Calculated properties

With PET-OMAD-S (machine-learned potential), we obtain for ordered Cd₀.₂₅Hg₀.₇₅Te in Pmn2₁, #31 a volume per atom of 34.5 Å³ per atom.
Calculations on Sn₄CuAg₂Ni in C2/m, #12 with HSE06 hybrid DFT yield a volume per atom of 20.4 Å³ per atom.
With r2SCAN meta-GGA, we obtain for Ru₂NiGe₂ in P4/mbm, #127 (under 5 GPa pressure) a volume per atom of 13.5 Å³ per atom.
Calculations on MnPtNiGa in F-43m (at 4 GPa) with DFT (PBEsol) yield a volume per atom of 12.9 Å³ per atom.